Calculated properties

| crystal | theory | remark | dissociation energy at 0 K [eV] |
|---|---|---|---|
| the gas-phase dissociation HfCl2(OMe)⁻ → HfCl(OMe) + Cl⁻ | ωB97M-V//ωB97X-D3(BJ) | not checked against measurements; the spin-orbit correction may lower a closed shell slightly too much | 2.38 |